Calculated properties

crystal & space group & method & remark & calculated band gap [eV] \\
\hline
PrGaTe2 & Cmcm & HSE06 & 4f levels left out & 0.00 \\
GeAsN3 & P21 & HSE06 & - & 4.06 \\
Li2Dy3Ga9 & Immm & r2SCAN & 4f levels left out & 0.00 \\
Hf2ON & R-3m & optB86b-vdW & - & 0.00 \\